Calculated properties

| Compound | Symmetry | Case | Method | Remark | Result |
|---|---|---|---|---|---|
| Si2N2O | Cmc21, No. 36 | Mn_Si center, charge +1, spin 1, about C1 symmetry, nucleus: Si with 1 O at 1.61 Å and 3 N at 1.71 to 1.76 Å, 3.12 Å from the atom with the most spin | r2SCAN on HSE06 geometries | the isotropic part lacks core polarization | isotropic hyperfine constant a(²⁹Si) -7.77 MHz; ²⁹Si dipolar hyperfine coupling T (A∥ = a_iso + 2T) -1.02 MHz |
| bare Ag(111) | - | ordered monolayer of the phosphonic acid C4H11O3P (R-PO(OH)2 → RPO3* + H2, R = butyl), 4.63 molecules per nm², 1 per cell | r2SCAN+rVV10 on rev-vdW-DF2 geometries | not checked against measurements | grafting energy per molecule from the vapour onto the ungrafted surface (favourable when negative) -0.19 eV; bare-substrate work function 4.53 eV |